Calculated properties

At the N12-SX level, BaAu2F12 in P-4m2, No. 115 shows a calculated bandgap energy of 4.26 eV.
At the r²SCAN level, LuCoGaO4 in Cm, No. 8 (under 3 GPa pressure) shows a V/N of 11.7 Å³ per atom.